Task: estimate the DFT (r2SCAN) result for α-Zr [P63/mmc].
Answer: reflectance (450 nm) 62 %, reflectance (550 nm) 65 %, reflectance (633 nm) 63 % and reflectance (650 nm) 63 %

Q: What does r2SCAN+rVV10 give for the 193Ir Mössbauer effect in AgIrBa₂N [No. 123]?
A: The isomer shift against Ir metal (Ir) is 1.72 mm/s.

Q: What does DFT (r2SCAN) give for Al₄Ni₃Mn [No. 123]?
A: The volume is 12.2 Å³ per atom.

Q: What does DFT (r2SCAN) give for Zn₆HfY₅ [No. 71]?
A: The resistivity times mean free path along worst axis is 26.1 ×10⁻¹⁶ Ω m² and the spin polarisation of current is -12 %.

Q: What does DFT (r2SCAN) give for Al₃PtRh₂Zr₃ [No. 189]?
A: The resistivity times mean free path along worst axis is 41.6 ×10⁻¹⁶ Ω m².

Task: estimate the DFT (r2SCAN) result for GaTi₄PN₂ [No. 187].
Answer: absorption of a small sphere in water (400 to 700 nm) 14 μm²/μm³ and absorption of a small sphere in water (700 to 1350 nm) 5.1 μm²/μm³

Task: estimate the hybrid DFT (HSE06) result for Cr₃VP₆O₂₄ [No. 1].
Answer: theoretical least direct gap 1.28 eV

Q: What does DFT (r2SCAN) give for AlHf₄P [No. 97]?
A: The interband ε2 (3 eV) is 15 and the interband ε2 (5 eV) is 8.6.

Task: estimate the r2SCAN shifted to the HSE06 gap result for K₂B₁₀O₁₄(OH)₄·H₂O [No. 2].
Answer: refractive index at 589 nm (along a) 1.50, refractive index at 589 nm (at 4° from b) 1.52 and refractive index at 589 nm (nearly perpendicular to the ab plane) 1.56

Task: estimate the r2SCAN+rVV10 result for Ag₃CsSeS [No. 156].
Answer: field gradient Vzz (Cs) 6.79 ×10²¹ V/m², field gradient's asymmetry (Cs) 0.00, quadrupole coupling size (Cs) 0.563 MHz, highest NQR line (Cs) 0.121 MHz, field gradient Vzz (Ag) -19.1 ×10²¹ V/m² and field gradient's asymmetry (Ag) 0.08

Q: What does r2SCAN+rVV10 give for U₃NaCs₃Se₈ [No. 166]?
A: The electron effective mass is 4.60 electron masses.

Q: What does r2SCAN+U give for Na4Sc3MoO8 [R-3m]?
A: The electron effective mass is 1.60 electron masses.

Q: What does DFT (r2SCAN) give for Y₅La₄ [No. 139]?
A: The elastic constant (C11) is 66.8 GPa, the elastic constant (C12) is 1.4 GPa, the elastic constant (C13) is 22.2 GPa, the elastic constant (C33) is 49.7 GPa, the elastic constant (C44) is 32.2 GPa and the elastic constant (C66) is 10.4 GPa.

Q: What does r2SCAN+rVV10 give for CdCaCsI₅ [No. 15]?
A: The mean Bader basin volume (Cs) is 41.1 Å³, the mean Bader basin volume (Ca) is 14.8 Å³, the mean Bader basin volume (Cd) is 23.1 Å³ and the mean Bader basin volume (I) is 55.5 Å³.

Task: estimate the DFT (r2SCAN) result for RhFe₅ [No. 65].
Answer: nearest neighbours (Fe–Fe) 2.49 Å and nearest neighbours (Fe–Rh) 2.52 Å

Task: estimate the r2SCAN+rVV10 result for WO₂F₂ [No. 26].
Answer: field gradient Vzz (W) 11.6 ×10²¹ V/m², field gradient's asymmetry (W) 0.35, field gradient Vzz (F) 7.90 ×10²¹ V/m² and field gradient's asymmetry (F) 0.04